{"compound": "second intermediate in the aqueous cleavage of the Si-O bond of Si(CF3)(OH)2-OSiH3 (a cluster model of a low-k film or a silane's monolayer) by HF", "system": "3 further explicit waters, etchant at 1 mol/L, associative path; at this point: adduct", "method": "ωB97M-V/SMD//B3LYP-D4", "Si(central)–O(leaving) Wiberg index": 0.41, "IAO charge on the central Si atom [e]": 1.79, "partial charge on the leaving oxygen from intrinsic atomic orbital analysis [e]": -0.87, "Wiberg bond index of the newly formed Si–F bond": 0.51}
{"compound": "the third transition state in the aqueous cleavage of the Si-O bond of SiF3-OSiH3 (a cluster model of SiO2) by HF2⁻", "system": "4 further explicit waters, etchant at 1 mol/L, associative path; at this point: Si-O breaks", "method": "ωB97M-V/SMD//B3LYP-D4", "Si(central)–O(leaving) Wiberg index": 0.04, "IAO charge on the central Si atom [e]": 2.08, "partial charge on the leaving oxygen from intrinsic atomic orbital analysis [e]": -0.90}
{"compound": "the first transition state in the aqueous cleavage of the Si-O bond of Si(OH)2F-OSi(OH)3 (a cluster model of SiO2) by acid hydrolysis with H3O⁺", "system": "2 further explicit waters, etchant at 1 mol/L, associative path; at this point: Si-O forms", "method": "ωB97M-V/SMD//B3LYP-D4", "Si(central)–O(leaving) Wiberg index": 0.70, "IAO charge on the central Si atom [e]": 1.98, "partial charge on the leaving oxygen from intrinsic atomic orbital analysis [e]": -1.02, "Wiberg index of the developing Si···O bond": 0.22}
{"compound": "transition state in the aqueous cleavage of the Si-O bond of Si(C(CH3)3)(CH3)2-OSiH3 (a cluster model of a silylated oxide or low-k film) by water", "system": "3 further explicit waters, in pure water, direct path with no adduct; at this point: Si-O forms, Si-O breaks and 4 H transfers", "method": "ωB97M-V/SMD//B3LYP-D4", "Si(central)–O(leaving) Wiberg index": 0.10, "IAO charge on the central Si atom [e]": 1.49, "partial charge on the leaving oxygen from intrinsic atomic orbital analysis [e]": -1.09, "Wiberg index of the developing Si···O bond": 0.49}
{"compound": "third saddle point along the neutral hydrolysis path of the Si-O bond of Si(OH)₂F-OSi(OH)₃ (cluster model for SiO₂) in water", "system": "4 further explicit waters, in pure water, associative path; at this point: H transfer", "method": "ωB97M-V/SMD//B3LYP-D4", "Si(central)–O(leaving) Wiberg index": 0.45, "IAO charge on the central Si atom [e]": 1.92, "partial charge on the leaving oxygen from intrinsic atomic orbital analysis [e]": -0.94}
{"compound": "SiF₃-OSiH₃ cluster model of SiO₂ in the second intermediate state of silicon–oxygen bond scission by HF₂⁻ in water", "system": "no further explicit waters, etchant at 1 mol/L, associative path; at this point: adduct", "method": "ωB97M-V/SMD//B3LYP-D4", "Si(central)–O(leaving) Wiberg index": 0.32, "IAO charge on the central Si atom [e]": 2.02, "partial charge on the leaving oxygen from intrinsic atomic orbital analysis [e]": -0.81}
{"compound": "TS3 (Si(OH)F₂-OSiH₃ + H₃PO₄, Si–O cleavage path, SiO₂ cluster model, aq.)", "system": "2 further explicit waters, etchant at 1 mol/L, associative path; at this point: Si-O breaks", "method": "ωB97M-V/SMD//B3LYP-D4", "Si(central)–O(leaving) Wiberg index": 0.28, "IAO charge on the central Si atom [e]": 2.01, "partial charge on the leaving oxygen from intrinsic atomic orbital analysis [e]": -0.86}
{"compound": "TS2 for cleavage of the Si–O bond of the SiO₂ model cluster Si(OH)₃-OSiH₃ by H₃PO₄ in water", "system": "no further explicit waters, etchant at 1 mol/L, associative path; at this point: Si-O breaks", "method": "ωB97M-V/SMD//B3LYP-D4", "Si(central)–O(leaving) Wiberg index": 0.18, "IAO charge on the central Si atom [e]": 1.92, "partial charge on the leaving oxygen from intrinsic atomic orbital analysis [e]": -0.85}